First-principles data

When a gain peak (mostly the antisymmetric stretch of H bonded to Ge and Si) in the infrared difference spectrum (after less before, reacting groups only, field normal to the surface, 20 cm-1 line width) of the step Ge2H6(g) → Ge2H5* + H* (at the two atoms of one dimer (bare Ge and bare Ge)) on clean Si(001)-2×1 (2.4 nm² cell) is calculated with r²SCAN+rVV10 (remark: not checked against measurements; the product may have lower forms), the ΔI<sub>IR</sub> gained per cell (equal-height single line) is 140 km/mol.
When a gain peak (mostly the antisymmetric Si-O stretch of O bonded to two Si) in the infrared difference spectrum (after less before, reacting groups only, field normal to the surface, 20 cm-1 line width) of the step O-SiMe3* + SiH(NMe2)3 → O-SiH(NMe2)2* + SiMe3(NMe2) (earlier: SiMe3(NMe2) binds at O-H and loses NMe2 as HNMe2) on α-cristobalite SiO2(101) with 4.9 single silanols per nm² (1.6 nm² cell) is calculated with r²SCAN+rVV10 (remark: not checked against measurements; the product may have lower forms), the ΔI<sub>IR</sub> gained per cell (equal-height single line) is 200 km/mol.